Calculated properties

## Ba4As2O in I4mm
r²SCAN and r²SCAN+rVV10 results
refractive index n⊥ for polarisation normal to c: 2.783
refractive index for polarisation parallel to the c-axis: 2.728

## SrAgTeF in P4/nmm, holes
r²SCAN + SOC results
thermopower S with 1e+18 carriers/cm³ at 900 K: 648 uV/K
thermopower S with 1e+19 carriers/cm³ at 900 K: 451 uV/K
thermopower S with 1e+20 carriers/cm³ at 900 K: 261 uV/K
thermopower S with 1e+21 carriers/cm³ at 900 K: 119 uV/K

## CsDyCdTe3 in Cmcm, absolute temperature 300 K
r²SCAN+rVV10 results
median group speed of heat-carrying modes in the direction of poorest heat conduction: 0.70 km/s
median phonon scattering time for heat-carrying modes in the direction of poorest heat conduction: 15 ps

## SrMg2V2O8 in I41cd, at 600 K
DFT-r2SCAN results
phonon thermal conductivity in the a direction inside one 100 nm grain: 1.3 W/m-K
intragrain lattice thermal conductivity along b for a grain size of 100 nm: 1.3 W/m-K
lattice contribution to the thermal conductivity along c within one grain of size 100 nm: 1.7 W/m-K